First-principles data

Fe4Co5Ni [P4/mmm, no. 123] | PET-OMat-S (machine-learned potential) | volume 11 Å³ per atom